DFT results

Crystal, Symmetry, System, Method, Remark, ⁹¹Zr dipolar hyperfine term T (A∥ = a_iso + 2T) [MHz]
monoclinic ZrO2, P21/c, "Cl on O's site, charge 0, spin 1/2, on the O site with 3 Zr at a mean 2.09 Å, about C1 symmetry, nucleus: Zr with 6 O at 2.10 to 2.27 Å and 1 Cl at 2.44 Å, with the most spin", PBEsol on HSE06 geometries, "hardly checked against measurements for such a metal; the orbital term is left out, and may be large; the isotropic part lacks core polarization", -8.76
ordered Hf0.5Zr0.5O2, "Pc, no. 7", "Vac_{O} defect, polar orthorhombic phase, Hf and Zr in alternate (001) planes, charge +1, spin 1/2, on the O site with 1 Hf and 2 Zr at a mean 2.11 Å, about C1 symmetry, nucleus: Zr with 6 O at 2.10 to 2.22 Å, with the most spin", HSE06, the isotropic part lacks core polarization, -14.9